formula, symmetry, theory, remark, ΔE_f [eV atom⁻¹], measured
rubidium hexabromostannate, I4/m, r²SCAN, -, -1.5, -
KCa2Cd2As3, R-3m, r²SCAN, -, -0.8, -
Nb2Mo5W, I4/mmm, GGA-PBEsol, -, -0.1, -
Li2SOH2, Pmn21, HSE, -, -1.2, -
Ti3InB, Pm-3m, optPBE-vdW, -, -0.4, -
Na2PbHgCl6, R3, GGA-PBEsol, -, -1.3, -
YMnPb, P6_3/mmc, r²SCAN, -, -0.3, -
LaY5Al4, P4/mmm, GGA-PBEsol, -, -0.3, -
MgPdZn2, P4/mmm, HSE, -, -0.5, -
InGa6P7, I-4m2, GGA-PBEsol, -, -0.4, -
Mg2CdHgZnS5, Cm, GGA-PBEsol, -, -0.9, -
GaIn4As5, Cm, GGA-PBEsol, -, -0.2, -
TiCr5Se6, P-31m, MACE-MPA-0 (machine-learned potential), -, -0.4, -
Ga3AlP3N, Pmm2, HSE, -, -0.5, -
HfPb2GeO8, Cmm2, r²SCAN, -, -1.8, -
RbBrCl2, R-3m, vdW-DF-cx, -, -1.4, RbBrCl2 (phase not stated): formation enthalpy -116.2 kcal/mol (298 K)
Pd2AgSn, P4/mmm, r²SCAN, -, -0.3, -
Sc3Ru2Ni, P4/mmm, SevenNet-0 (machine-learned potential), -, -0.6, -
ZrAgCu, P-6m2, r2SCAN+rVV10, -, -0.1, -
Ca3Bi2Se6, R-3m, r2SCAN+rVV10, -, -1.5, -
MnSi2, P4/mmm, SCAN, doubtful: it includes the strain energy of another functional's geometry, -0.2, -
Pb2CaSnTe4, P2/m, PET-OMat-S (machine-learned potential), -, -0.7, -
lithium thiogallate, P-4m2, PET-MAD-S 1.6+D3(BJ) (machine-learned potential), -, -1.3, -
Mn2FeCoAl8, I4/mmm, PET-OMat-S (machine-learned potential), -, -0.3, -